RPBE on rescaled r²SCAN geometries run on Ni3Al (trinickel aluminide) (space group Pm-3m, no. 221), bound S–vacancy pair, with the vacancy on the Ni site,, S uptake from H2S with H2 evolution, at a site bordered by 8 Ni and 4 Al, counting the cost of creating the vacancy by moving one Ni to its elemental phase (remark: not checked against measurements; run without spin, though r2SCAN would give the crystal moments) finished: heat of solution without zero-point correction = 0.80 eV, solution energy including r2SCAN zero-point energy = 0.70 eV
HSE06 on r²SCAN geometries run on single interstitial Co atom in a-Si4O5N2, charge state q = 0, lowest-energy site per supercell, averaged over supercells (remark: not checked against measurements; a learned potential made the glass; charge or spin leaves the guest in some cells; an electronic state is unsure) finished: insertion energy relative to an isolated Co atom = -1.94 eV
r2SCAN run on CoSi2 (space group Fm-3m), F trapped at a vacancy of Si, F next to 1 Si and 2 Co, including the vacancy's formation, F taken from HF with release of H2, removed Si referred to the pure element (remark: not checked against measurements) finished: heat of solution without zero-point correction = 3.30 eV, E_sol (with ZPE) = 3.24 eV
r²SCAN+rVV10 on rescaled r²SCAN geometries run on IrSi (iridium monosilicide) (space group Pnma, no. 62), Br in an interstitial position, ground-state site, Br source gas: Br2 (remark: not checked against measurements; the lowest interstitial has a host atom off its site, which may take a high barrier to reach; the small cell strains the interstitial, raising its energy) finished: heat of solution without zero-point correction = 5.73 eV, solution energy including r2SCAN zero-point energy = 5.75 eV
r2SCAN run on Ni2Si (space group Pnma), interstitial P, most stable site, P takes a site of Si and pushes that atom out, P next to 9 Ni, host Ni/Si displaced off the lattice sites, P taken from PH3 with release of H2 (remark: not checked against measurements; the lowest interstitial has a host atom off its site, which may take a high barrier to reach; in the undisturbed crystal it would dissolve less, bind to vacancies more strongly and perhaps move faster) finished: heat of solution without zero-point correction = 3.31 eV, E_sol (with ZPE) = 3.14 eV
optB86b-vdW on r²SCAN geometries run on W (tungsten) (space group Pm-3n, no. 223), Si in an interstitial position (remark: not checked against measurements) finished: solution energy of Si relative to bulk Si = 5.03 eV
r2SCAN run on single interstitial Ta atom in a-TiN, initially placed in the largest voids and relaxed, averaged over sites (remark: not checked against measurements; a learned potential made the glass; an estimate, as the glass settled further at some sites) finished: solution energy referenced to bulk Ta = 0.12 eV
r²SCAN+rVV10 on r²SCAN geometries run on an extra Ca atom in amorphous Ga2O3, charge +2, Fermi level at mid-gap, mean over cells' lowest sites (remark: not checked against measurements; a learned potential made the glass) finished: solution energy referenced to bulk Ca = -6.10 eV, insertion energy relative to an isolated Ca atom = -8.34 eV
r²SCAN+rVV10 run on amorphous GeS2, one CO molecule, at one cell's lowest site, centred 3.3 Å from the nearest atom of the undisturbed glass, closest contact C to S 3.17 Å (remark: not checked against measurements; a learned potential made the glass) finished: E(host + dissolved gas) − E(host) − E(free gas) = -0.27 eV, change in zero-point energy on dissolution = 0.03 eV
r2SCAN run on TaN (tantalum nitride) (space group P-62m, no. 189), Cd incorporated on the N sublattice (remark: not checked against measurements; may not be converged with the cell's size) finished: E_sol(Cd) vs. bulk Cd and N2 = 12.00 eV
PBEsol on r²SCAN geometries run on NbC (niobium carbide) (space group Fm-3m, no. 225), vanadium in an interstitial position (remark: not checked against measurements; the ideal crystal is unstable in this method) finished: solution energy of V relative to bulk V = 6.49 eV
r2SCAN run on CoSi (cobalt monosilicide) (space group P213, no. 198), He in an interstitial position, He dissolved from He gas into its most stable position, adjacent to 2 Co and 1 Si (remark: not checked against measurements) finished: heat of solution without zero-point correction = 6.06 eV, E_sol (with ZPE) = 6.16 eV
r2SCAN run on NbN (niobium nitride) (space group P-6m2, no. 187), Rh incorporated on the Nb sublattice (remark: not checked against measurements) finished: defect formation energy of dissolved Rh, chemical potentials fixed by bulk Rh and bulk Nb = 3.88 eV
rev-vdW-DF2 on r²SCAN+rVV10 geometries run on GeSe2 in the amorphous state, one N2 molecule, most stable site in a single supercell, center 3.5 Å from the nearest unperturbed host atom, shortest guest–host distance d(N–Se) = 3.53 Å (remark: not checked against measurements; a learned potential made the glass) finished: E(host + dissolved gas) − E(host) − E(free gas) = -0.24 eV
PBEsol on r²SCAN geometries run on V atom dissolved interstitially in amorphous TaC, initially placed in the largest voids and relaxed, averaged over sites (remark: not checked against measurements; a learned potential made the glass; an estimate, as the glass settled further at some sites; the glass settled further at some sites) finished: solution energy referenced to bulk V = -1.58 eV
PBEsol on rescaled r²SCAN geometries run on Ti2CN (space group I41/amd), O trapped at a vacancy of Ti, O next to 5 Ti, host C displaced off the lattice sites, including the vacancy's formation, O taken from H2O with release of H2, removed Ti referred to the pure element (remark: not checked against measurements) finished: heat of solution without zero-point correction = 4.74 eV, solution energy including r2SCAN zero-point energy = 4.52 eV
optB86b-vdW on r²SCAN geometries run on TiTaN2 (space group I41/amd, no. 141), Pd incorporated on the N sublattice, alloy with an ordered atomic arrangement (remark: not checked against measurements) finished: E_sol(Pd) vs. bulk Pd and N2 = 5.99 eV
HSE06 on r²SCAN geometries run on single interstitial Ru atom in a-ZrSiO4, total charge -1, EF halfway between the band edges, sample mean over cells with the metal at each cell's lowest-energy site (remark: not checked against measurements; a learned potential made the glass) finished: insertion energy relative to an isolated Ru atom = -0.57 eV
RPBE on r²SCAN geometries run on an extra Pt atom in amorphous TiB2, relaxed from the largest voids, mean over sites (remark: not checked against measurements; a learned potential made the glass; the glass settled further at some sites; an estimate, as the glass settled further at some sites) finished: solution energy referenced to bulk Pt = -0.54 eV
PBEsol on r²SCAN geometries run on single interstitial Ga atom in a-Cu50Ta50, initially placed in the largest voids and relaxed, averaged over sites (remark: not checked against measurements; a learned potential made the glass) finished: solution energy referenced to bulk Ga = -0.13 eV, solution energy at the transition state of the lowest-barrier hop (bulk Ga reference) = 0.74 eV
r2SCAN run on an extra Ge atom in organosilicate glass (SiCOH) with CH2 as a quarter of its bridges, charge +2, Fermi level at mid-gap, mean over cells' lowest sites (remark: not checked against measurements; the glass is a bond-switching model) finished: solution energy referenced to bulk Ge = 5.26 eV, insertion energy relative to an isolated Ge atom = 1.39 eV
RPBE on r²SCAN geometries run on OsAl (space group Pm-3m, no. 221), Li incorporated on the Al sublattice, rich limits from the elemental reference phases or the onset of spontaneous vacancy formation, neglecting secondary compound phases (remark: not checked against measurements) finished: dissolution energy of Li from bulk Li (Os-rich) = 1.42 eV, dissolution energy of Li from bulk Li (Al-rich) = 2.14 eV
r2SCAN run on RhAl (rhodium aluminide) (space group Pm-3m, no. 221), Ti incorporated on the Al sublattice (remark: not checked against measurements) finished: defect formation energy of dissolved Ti, chemical potentials fixed by bulk Ti and bulk Al = 0.48 eV
r2SCAN run on Mo2N (dimolybdenum nitride) (space group I41/amd, no. 141), Os incorporated on the Mo sublattice (remark: not checked against measurements; the host's order may not be its lowest; the perfect host can distort, which makes this less sure; the ideal crystal is unstable in this method; may not be converged with the cell's size) finished: defect formation energy of dissolved Os, chemical potentials fixed by bulk Os and bulk Mo = 1.21 eV
r2SCAN run on Pt (platinum) (space group Fm-3m, no. 225), I in an interstitial position, lowest-energy site, I coordinated by 9 Pt, host Pt pushed off lattice sites, relative to I2 gas (remark: not checked against measurements; run without spin, though r2SCAN would give the crystal moments; the small cell strains the interstitial, raising its energy) finished: heat of solution without zero-point correction = 7.44 eV, E_sol (with ZPE) = 7.47 eV
optB86b-vdW on r²SCAN geometries run on Ni2Al3 (space group P-3m1), Hf on Al's site, the lowest of the inequivalent sites (remark: not checked against measurements) finished: defect formation energy of dissolved Hf, chemical potentials fixed by bulk Hf and bulk Al = 0.99 eV
PBEsol on r²SCAN geometries run on TiB2 (titanium diboride) (space group P6/mmm, no. 191), Fe incorporated on the B sublattice (remark: not checked against measurements; may not be converged with the cell's size) finished: defect formation energy of dissolved Fe, chemical potentials fixed by bulk Fe and bulk B = 4.87 eV
PBEsol on r²SCAN geometries run on IrAl (space group Pm-3m, no. 221), Zr incorporated on the Ir sublattice (remark: not checked against measurements; a structure wasn't relaxed in its final electronic state; may not be converged with the cell's size) finished: defect formation energy of dissolved Zr, chemical potentials fixed by bulk Zr and bulk Ir = 2.64 eV
DD-PBE0 on r²SCAN geometries run on single interstitial Ni atom in a-La2Hf2O7, total charge +2, EF halfway between the band edges, sample mean over cells with the metal at each cell's lowest-energy site (remark: not checked against measurements; a learned potential made the glass) finished: insertion energy relative to an isolated Ni atom = -3.18 eV
optB86b-vdW on r²SCAN geometries run on Ti3SiC2 (titanium silicon carbide) (space group P63/mmc, no. 194), Zn incorporated on the Ti sublattice, most stable of the symmetry-inequivalent sites (remark: not checked against measurements) finished: defect formation energy of dissolved Zn, chemical potentials fixed by bulk Zn and bulk Ti = 3.74 eV
RPBE on r²SCAN geometries run on Al (space group Fm-3m), Ru on Al's site (remark: not checked against measurements) finished: solution energy of Ru relative to bulk Ru = -1.54 eV
RPBE on r²SCAN geometries run on Ru2Al3 (space group I4/mmm, no. 139), Rh incorporated on the Ru sublattice, rich limits from the elemental reference phases or the onset of spontaneous vacancy formation, neglecting secondary compound phases (remark: not checked against measurements) finished: dissolution energy of Rh from bulk Rh (Ru-rich) = -0.76 eV, dissolution energy of Rh from bulk Rh (Al-rich) = -2.45 eV